DFT results

monoclinic O₂Zr (P2₁/c, #14), chlorine dopant on an oxygen site complexed with hydrogen in an interstitial position, charge state 0, at the O site coordinated by 3 Zr at 2.05–2.16 Å by r2SCAN meta-GGA => Bader charge of O (one atom 3.1 Å from the defect's centre) -1.35 e, Bader charge of O (one atom 3.2 Å from the defect's centre) -1.35 e, Bader charge of O (one atom 3.4 Å from the defect's centre, the lower in value of 2 sorts there) -1.35 e, Bader charge of O (one atom 3.4 Å from the defect's centre, the higher in value of 2 sorts there) -1.29 e, Bader charge of Zr (one atom 3.7 Å from the defect's centre) 2.65 e, Bader charge of O (one atom 3.7 Å from the defect's centre) -1.35 e